Calculated properties

Q: What does HSE06 with spin–orbit coupling give for a GaAs0.625P0.125Sb0.25/Al0.125Ga0.875As0.9375Sb0.0625 heterostructure on In0.0625Ga0.9375As(001)?
A: The conduction band offset E_c(Al0.125Ga0.875As0.9375Sb0.0625) − E_c(GaAs0.625P0.125Sb0.25) is -0.041 eV, the valence band offset E_v(GaAs0.625P0.125Sb0.25) − E_v(Al0.125Ga0.875As0.9375Sb0.0625) is 0.277 eV, the calculated band gap of GaAs0.625P0.125Sb0.25 is 1.049 eV and the calculated band gap of Al0.125Ga0.875As0.9375Sb0.0625 is 1.286 eV.

Q: What does a dielectric-dependent hybrid with spin–orbit coupling give for an YScO3/KTa0.75Nb0.25O3 heterostructure on SrTiO3(001) (remark: this method failed a lab check: barrier for electrons)?
A: The conduction band offset E_c(KTa0.75Nb0.25O3) − E_c(YScO3) is -3.299 eV.

Q: What does HSE06 with spin–orbit coupling give for a Hg0.125Mg0.875S/MgS heterostructure on GaAs(001)?
A: The conduction band offset E_c(MgS) − E_c(Hg0.125Mg0.875S) is 0.713 eV, the valence band offset E_v(Hg0.125Mg0.875S) − E_v(MgS) is 0.406 eV, the calculated band gap of Hg0.125Mg0.875S is 3.415 eV and the calculated band gap of MgS is 4.534 eV.

Task: estimate the HSE06 with spin–orbit coupling result for Cd0.625Mg0.375S/Zn0.625Cd0.375Se on ZnS0.3125Te0.6875(110).
Answer: conduction band offset E_c(Zn0.625Cd0.375Se) − E_c(Cd0.625Mg0.375S) -0.119 eV, valence band offset E_v(Cd0.625Mg0.375S) − E_v(Zn0.625Cd0.375Se) -0.812 eV, calculated band gap of Cd0.625Mg0.375S 2.727 eV and calculated band gap of Zn0.625Cd0.375Se 1.797 eV

Q: What does HSE06 with spin–orbit coupling give for an In0.125Al0.0625Ga0.8125As0.5625P0.375Sb0.0625/AlAs heterostructure on GaAs(001)?
A: The conduction band offset E_c(AlAs) − E_c(In0.125Al0.0625Ga0.8125As0.5625P0.375Sb0.0625) is -0.026 eV, the valence band offset E_v(In0.125Al0.0625Ga0.8125As0.5625P0.375Sb0.0625) − E_v(AlAs) is 0.550 eV, the calculated band gap of In0.125Al0.0625Ga0.8125As0.5625P0.375Sb0.0625 is 1.448 eV and the calculated band gap of AlAs is 1.971 eV.

Q: What does a dielectric-dependent hybrid with spin–orbit coupling give for a β-Ga2O3/β-Al1.25In0.5Ga0.25O3 heterostructure on β-Al0.5Ga1.5O3(010)?
A: The conduction band offset E_c(β-Al1.25In0.5Ga0.25O3) − E_c(β-Ga2O3) is 0.343 eV, the calculated band gap of β-Ga2O3 is 5.159 eV and the calculated band gap of β-Al1.25In0.5Ga0.25O3 is 5.639 eV.

Q: What does HSE06 with spin–orbit coupling give for a Si0.28125Ge0.71875/Si heterostructure on Si0.25Ge0.75(001)?
A: The conduction band offset E_c(Si) − E_c(Si0.28125Ge0.71875) is -0.664 eV, the valence band offset E_v(Si0.28125Ge0.71875) − E_v(Si) is 0.375 eV, the calculated band gap of Si0.28125Ge0.71875 is 0.917 eV and the calculated band gap of Si is 0.627 eV.

Q: What does a dielectric-dependent hybrid with spin–orbit coupling give for a LaInO3/SrZr0.75Ti0.25O3 heterostructure on LaInO3(001) (remark: this method failed a lab check: barrier for electrons)?
A: The conduction band offset E_c(SrZr0.75Ti0.25O3) − E_c(LaInO3) is -0.557 eV.

Task: estimate the HSE06 with spin–orbit coupling result for a GaAs0.3125Sb0.6875/Al0.3125Ga0.6875Sb heterostructure on GaSb(001).
Answer: conduction band offset E_c(Al0.3125Ga0.6875Sb) − E_c(GaAs0.3125Sb0.6875) 0.599 eV, valence band offset E_v(GaAs0.3125Sb0.6875) − E_v(Al0.3125Ga0.6875Sb) 0.084 eV, calculated band gap of GaAs0.3125Sb0.6875 0.300 eV and calculated band gap of Al0.3125Ga0.6875Sb 0.984 eV

Q: What does HSE06 with spin–orbit coupling give for an In0.0625Ga0.9375As0.5P0.5/In0.3125Al0.6875As0.375P0.625 heterostructure on GaAs(001)?
A: The conduction band offset E_c(In0.3125Al0.6875As0.375P0.625) − E_c(In0.0625Ga0.9375As0.5P0.5) is -0.092 eV, the valence band offset E_v(In0.0625Ga0.9375As0.5P0.5) − E_v(In0.3125Al0.6875As0.375P0.625) is 0.457 eV, the calculated band gap of In0.0625Ga0.9375As0.5P0.5 is 1.662 eV and the calculated band gap of In0.3125Al0.6875As0.375P0.625 is 2.026 eV.

Q: What does a dielectric-dependent hybrid with spin–orbit coupling give for an YInO3/KNbO3 heterostructure on KNbO3(001) (remark: this method failed a lab check: barrier for electrons)?
A: The conduction band offset E_c(KNbO3) − E_c(YInO3) is -1.940 eV.

Q: What does HSE06 with spin–orbit coupling give for a Ge0.9375Sn0.0625/ZnS0.0625Se0.9375 heterostructure on Ge(110) (remark: this method failed a lab check: barrier for electrons)?
A: The conduction band offset E_c(ZnS0.0625Se0.9375) − E_c(Ge0.9375Sn0.0625) is 0.126 eV.

Task: estimate the HSE06 with spin–orbit coupling result for Zn0.6875Mg0.3125Se0.0625Te0.9375/Hg0.1875Mg0.8125Se0.875Te0.125 on GaSb(110).
Answer: conduction band offset E_c(Hg0.1875Mg0.8125Se0.875Te0.125) − E_c(Zn0.6875Mg0.3125Se0.0625Te0.9375) -0.986 eV, valence band offset E_v(Zn0.6875Mg0.3125Se0.0625Te0.9375) − E_v(Hg0.1875Mg0.8125Se0.875Te0.125) 0.899 eV, calculated band gap of Zn0.6875Mg0.3125Se0.0625Te0.9375 2.211 eV and calculated band gap of Hg0.1875Mg0.8125Se0.875Te0.125 2.124 eV

Task: estimate the HSE06 with spin–orbit coupling result for a MgS0.5625Se0.4375/CdS0.9375Se0.0625 heterostructure on InP(110).
Answer: conduction band offset E_c(CdS0.9375Se0.0625) − E_c(MgS0.5625Se0.4375) -1.219 eV, valence band offset E_v(MgS0.5625Se0.4375) − E_v(CdS0.9375Se0.0625) -0.419 eV, calculated band gap of MgS0.5625Se0.4375 3.666 eV and calculated band gap of CdS0.9375Se0.0625 2.028 eV

Q: What does HSE06 with spin–orbit coupling give for an AlAs0.5625P0.4375/GaAs0.5P0.5 heterostructure on AlAs0.5625P0.4375(001)?
A: The conduction band offset E_c(GaAs0.5P0.5) − E_c(AlAs0.5625P0.4375) is 0.462 eV, the valence band offset E_v(AlAs0.5625P0.4375) − E_v(GaAs0.5P0.5) is -0.567 eV, the calculated band gap of AlAs0.5625P0.4375 is 2.038 eV and the calculated band gap of GaAs0.5P0.5 is 1.932 eV.

Task: estimate the HSE06 with spin–orbit coupling result for an AlAs0.8125P0.1875/Al0.3125Ga0.6875As heterostructure on AlAs(001).
Answer: conduction band offset E_c(Al0.3125Ga0.6875As) − E_c(AlAs0.8125P0.1875) 0.218 eV, valence band offset E_v(AlAs0.8125P0.1875) − E_v(Al0.3125Ga0.6875As) -0.466 eV, calculated band gap of AlAs0.8125P0.1875 1.939 eV and calculated band gap of Al0.3125Ga0.6875As 1.691 eV